Task: estimate the r²SCAN+rVV10 with HSE06 band edges result for an iron atom occupying a magnesium lattice site in AgMg$_{2}$InSe$_{4}$ (I$\bar{4}$2m, No. 121).
Answer: unpaired electrons (charge +1) 5 and unpaired electrons (charge 0) 4

Task: estimate the r²SCAN+rVV10 with HSE06 band edges result for a tin-on-silver antisite in Ag$_{2}$BeSnSe$_{4}$ (I$\bar{4}$, No. 82) (2a site at (0, 0, 0)) (remark: further charges may be stable).
Answer: unpaired electrons (charge +2) 1, unpaired electrons (charge +1) 0.00 and unpaired electrons (charge -1) 0.00

Q: What does r²SCAN with HSE06 band edges give for a nitrogen-on-oxygen antisite in Al$_{17}$O$_{21}$N$_{3}$ (P1, No. 1) (1a site at (0.15, 0.9, 0.17)) (remark: further charges may be stable)?
A: The unpaired electrons (charge 0) is 1 and the unpaired electrons (charge -1) is 0.00.

Q: What does r²SCAN with HSE06 band edges give for a vacancy on the nitrogen sublattice in β-Ge$_{3}$N$_{4}$ (P6$_{3}$/m, No. 176) (Wyck. 6h, x/a = 0.33, y/b = 0.3, z/c = 0.25)?
A: The unpaired electrons (charge +1) is 0.00, the unpaired electrons (charge 0) is 1, the unpaired electrons (charge -1) is 0.00 and the unpaired electrons (charge -2) is 1.

Task: estimate the r²SCAN with HSE06 band edges result for a vacancy on the oxygen sublattice in NASICON-type SrZr$_{4}$(PO$_{4}$)$_{6}$ (Wyckoff site 18f, x = 0.0, y = 0.18, z = 0.09).
Answer: unpaired electrons (charge +2) 0.00, unpaired electrons (charge 0) 0.00 and unpaired electrons (charge -1) 1

Task: estimate the r²SCAN with HSE06 band edges result for a native magnesium interstitial in α-PbO2-type MgF$_{2}$ (remark: further charges may be stable).
Answer: unpaired electrons (charge +2) 0.00 and unpaired electrons (charge +1) 1

Task: estimate the r²SCAN with HSE06 band edges result for a Ta-on-Co antisite (TaCo) in Sr2CoTaO6 (Fm-3m) (remark: further charges may be stable).
Answer: unpaired electrons (charge +2) 0.00 and unpaired electrons (charge +1) 1

Q: What does r²SCAN+rVV10 with HSE06 band edges give for a strontium atom occupying a cesium lattice site in Cs$_{2}$Ni$_{3}$S$_{4}$ (P6$_{3}$/mmc, No. 194) (remark: further charges may be stable)?
A: The unpaired electrons (charge +1) is 0.00 and the unpaired electrons (charge 0) is 1.